Calculated properties

An In atom (neighbours O at 2.11, 2.12, 2.13 and 2.25 Å; H at 1.82 Å; nearest metal Zn at 3.19 Å; 1.82 Å from the defect) at an O vacancy holding one H (charge +1; as H on metal; the missing O was bonded to 4 In; nearest metals In at 1.9 Å, In at 2.4 Å, In at 2.4 Å, In at 2.8 Å and Zn at 3.5 Å) in amorphous In-Zn oxide (In:Zn = 2:1) was studied in r2SCAN ΔSCF (remark: not checked against measurements; a learned potential made the glass; without the cell's charged background, about 0.2 eV higher per unit of positive charge), where its core-level In 3d binding-energy shift (relative to its element's mean in the defect-free film) equals -0.07 eV. Within LAK ΔSCF on r2SCAN geometries, an In atom (with a share of the trapped electrons; neighbours O at 2.10, 2.18, 2.21 and 2.39 Å; nearest metal In at 2.92 Å; 1.88 Å from the defect) at an O vacancy (charge 0; the missing O was bonded to 4 In; nearest metals In at 1.9 Å, In at 2.2 Å, In at 2.3 Å, In at 2.7 Å and In at 3.9 Å) in amorphous indium gallium zinc oxide with an atomic ratio of In:Ga:Zn = 4:1:1 (remark: not checked against measurements; a learned potential made the glass) is found to have a core-level In 3d binding-energy shift (relative to its element's mean in the defect-free film) of -0.22 eV. An In atom (neighbours O at 2.09, 2.10, 2.20, 2.21 and 2.21 Å; nearest metal Zn at 2.97 Å) in amorphous ternary oxide containing indium and zinc in a mole ratio of 1 to 5 (undefected host, quenched structure no. 4) was studied in HSE06 ΔSCF on r2SCAN geometries (remark: not checked against measurements; a learned potential made the glass), where its core-level In 3d binding-energy shift (relative to its element's mean in the defect-free film) equals -0.08 eV. An In atom (with a share of the trapped electrons; neighbours O at 2.07, 2.13 and 2.18 Å; nearest metal Zn at 2.80 Å; 1.58 Å from the defect) at an O vacancy (charge 0; the missing O was bonded to 1 In, 2 Ga and 1 Zn; nearest metals In at 1.6 Å, Ga at 2.0 Å, Zn at 2.1 Å, Ga at 2.2 Å and Zn at 3.6 Å) in amorphous indium gallium zinc oxide with an atomic ratio of In:Ga:Zn = 1:3:2 was studied in HSE06 ΔSCF on r2SCAN geometries (remark: not checked against measurements; a learned potential made the glass), where its core-level In 3d binding-energy shift (relative to its element's mean in the defect-free film) equals -0.64 eV.